Simulation summary

Q: What does GGA-PBEsol give for V2Pd2GeSi (Pmc21)?
A: The average DOS within approximately ±0.4 eV of the Fermi level is 0.822 states/eV per atom, the spin polarization near the Fermi level is 31.10 %, the G_VRH is 75.45 GPa, the E_Hill is 199.4 GPa, the maximum site-projected spin moment is 0.839 Bohr magnetons and the Hill-averaged Poisson ratio is 0.321.

Q: What does PET-OMAD-S (machine-learned potential) give for titanium tantalum silicide (TiTaSi) (#139)?
A: The elastic tensor component C44 is 62.54 GPa and the Hill-averaged Poisson ratio is 0.360.